H_i diffusion in IrO2 (P42/mnm) (at the highest-energy transition state for diffusion along [001], H coordinated by 2 O) was studied in r²SCAN, where its lower local-mode energy ħω_⊥ of hydrogen transverse to the path (frozen host) equals 161 meV and its higher H vibrational frequency ħω normal to the jump path in a rigid host lattice equals 195 meV.
Within LAK on r2SCAN geometries, an H atom (neighbours Zn at 1.64 Å (which has 3 O), Zn at 1.84 Å (4 O); nearest O at 2.31 and 2.56 Å) at an O vacancy holding one H (charge 0; as H on metal; the missing O was bonded to 1 In, 1 Ga and 2 Zn; nearest metals In at 2.0 Å, In at 2.0 Å, Zn at 2.1 Å, Ga at 2.6 Å and Zn at 3.3 Å) in amorphous phase of In-Ga-Zn-O with 1:1:2 cation stoichiometry (remark: a learned potential made the glass; it may ionize in a larger cell; this form is never the stable one in HSE06) is found to have a site-projected s spin magnetisation (PAW sphere) of 0.003 electrons.
a single Ti adatom on uncoated GaN(10-10) was studied in transition-state theory on r2SCAN+rVV10 (remark: this method missed its lab check on barriers; the adatom is metastable, as it's lower once it enters or rearranges the surface; assumes that the spin changes freely along the path), where its hopping rate per path in the easiest direction at 25 °C equals 0.0073 s⁻¹, its hopping rate per path in the easiest direction at 100 °C equals 7.7 s⁻¹, its hopping rate per path in the easiest direction at 250 °C equals 22000 s⁻¹ and its hopping rate per path in the easiest direction at 400 °C equals 1.8e+06 s⁻¹.
Within ωB97M-V//ωB97X-D3(BJ), the Br-loss channel forming BCl2⁻ in DEA to gaseous BCl2Br (remark: not checked against measurements) is found to have a 0 K thermochemical threshold energy of 2.85 eV.
an isolated pair of neutral Sc and Ru atoms (lowest electronic state found, head-on collision, by centre-of-mass energy) was studied in scalar-relativistic PBE0 (remark: not checked against measurements), where its turning-point distance for a collision energy of 1000 eV equals 0.582 Å and its turning-point distance for a collision energy of 3000 eV equals 0.3997 Å.
a rutile-based superlattice of TiO2 and HfO2 layered parallel to the (001) plane (2 + 2 cation planes per period, relaxed to zero stress, I-4, axes of the ideal rutile cell chosen so that a ≤ b) was studied in GGA-PBEsol (remark: not checked against measurements; functionals give different space groups), where its unit-cell edge length a equals 4.717 Å, its unit cell parameter b equals 4.717 Å, its c equals 3.080 Å and its volume per f.u. equals 34.27 Å^3.
Within optB88-vdW//rev-vdW-DF2, SiHI2 adsorbed on Si-terminated tetragonal MoSi2(112) precovered with 16.9 Si per nm² (1.24 nm² cell) (remark: the same calculation in rev-vdW-DF2 missed its lab check on clean surfaces; the surface itself rearranges; the layer rearranges into a lower form than its reference; an adsorbed state may be short-lived; the layer has a lower arrangement that the search missed) is found to have an adsorption energy difference from the bare surface (positive if weaker) of -0.01 eV.
Within rev-vdW-DF2, the band of the umbrella of CH3 bonded to Si (3 modes per cell) at the reacting site after the step N-H* + SiMe3(NMe2) → N-SiMe3* + HNMe2 on (2×1)-reconstructed Si(100) surface with each dimer capped by one NH2 and one H and all NH2 on the same side of the row (simulation cell of 1.2 nm²) (remark: not checked against measurements; the product may have lower forms) is found to have an IR intensity per cell with the field normal to the surface of 20 km/mol.
Within HSE06 on r2SCAN geometries, a Ga atom (bonded to 4 O; 3.44 Å from the defect) at an O vacancy (charge +2; the missing O was bonded to 3 In and 1 Ga; nearest metals In at 2.1 Å, Ga at 2.1 Å, In at 2.4 Å, In at 2.7 Å and Ga at 3.1 Å) in amorphous oxide of In and Ga in the atomic ratio 2:1 (remark: such values missed their lab check; a learned potential made the glass) is found to have a NQCC C_Q for Ga-71 of 29.1 MHz.
Within LAK on r2SCAN geometries, a Ga atom (bonded to 4 O; 3.57 Å from the defect) at an O vacancy (charge 0; the missing O was bonded to 3 Ga; nearest metals Ga at 1.4 Å, Ga at 1.6 Å, Ga at 2.3 Å, Ga at 3.4 Å and Zn at 3.4 Å) in amorphous Ga-Zn oxide (Ga:Zn = 2:1) (remark: such values missed their lab check; a learned potential made the glass) is found to have a NQCC C_Q for Ga-71 of -10.4 MHz.
Within HSE06-D3(BJ)//r2SCAN+rVV10, the reaction In(CO)* + CO(g) → In(CO)2* at a top In atom (originally bonded to 6 F) on InF3(01-12) (cell area 1.17 nm²) (remark: not checked against measurements; a state may be metastable) is found to have a reaction energy of the ligand's uptake of 1.13 eV.
the gas-phase dissociative ionization e⁻ + InH2(hmds) → InH(hmds) + H⁺ + 2 e⁻ (hmds: bis(trimethylsilyl)amido) was studied in ωB97M-V//ωB97X-D3(BJ) (remark: not checked against measurements), where its 0 K thermochemical threshold energy equals 16.45 eV.
Within HSE06 on r2SCAN geometries, a Ga atom (bonded to 4 O; 3.63 Å from the defect) at interstitial H (charge -1; as H on metal; nearest metals Zn at 1.7 Å, Zn at 1.7 Å, Zn at 2.6 Å, Zn at 2.8 Å and Zn at 3.3 Å) in amorphous InGaZnO4 (remark: such values missed their lab check; a learned potential made the glass; usually not the lowest form at this charge; includes a lasting rearrangement of the glass) is found to have a NQCC C_Q for Ga-71 of 12.5 MHz.
The (C_O + Si_Ga) complex in monoclinic Ga2O3 (charge -1, on the O site with 4 Ga at 1.87 to 2.07 Å and the Ga site with 4 O at 1.84 to 1.87 Å, atom: Si with 3 O at 1.69 to 1.70 Å and 1 C at 1.76 Å, part of the defect) was studied in r2SCAN ΔSCF (remark: such values missed their lab check; the frozen core may make Si's shifts 10 to 20% too large), where its Si 2p core-level binding energy shift relative to substitutional Si on the Ga site in charge state +1 equals -1.86 eV, its initial-state contribution to the Si 2p core-level shift relative to substitutional Si on the Ga site in charge state +1 equals -1.51 eV and its final-state screening term in ΔEB(Si 2p) relative to Si_Ga(q = +1) equals -0.35 eV.
gaseous Se(vinyl)⁻ (singlet, anion of: vinylselenium) was studied in ωB97X-D3(BJ), where its distance from the selenium centre to a ligand carbon atom equals 1.885 Å.
Within ωB97M-V/SMD//B3LYP-D4, the reaction H3PO4 + Ge(OH)3(OGeF2(OH)) → P(O)(OH)2(OGeF2(OH)) + Ge(OH)4 in water (non-ionized species at 1 mol·L⁻¹ in pure water, solvent not modeled explicitly) (remark: checked against only a few measurements) is found to have a Gibbs free energy of reaction at 25 °C of 14.5 kJ mol⁻¹ and a ΔE_rxn (electronic) of 15.8 kJ mol⁻¹.